{"compound": "Ba2CoO4", "space_group": "I4/mmm", "method": "r2SCAN", "formation energy per atom [eV atom⁻¹]": -2.21}
{"compound": "Sr3Ga3Ge2NbO14", "space_group": "P321", "method": "NEVPT2", "Cr³⁺ ⁴T2 band energy [eV]": 1.824, "Cr(III) ⁴T1(F) vertical excitation energy [eV]": 2.89}
{"compound": "ZrMnGe", "space_group": "P-62m", "method": "PBEsol", "compression modulus [GPa]": 129}
{"compound": "CdZn4O5", "space_group": "I-4m2", "method": "HSE06", "computed min. direct gap [eV]": 1.90, "computed band gap including spin-orbit coupling [eV]": 1.89, "density ρ [g cm⁻³]": 5.93, "E_compound − E_competing phases [meV atom⁻¹]": 30}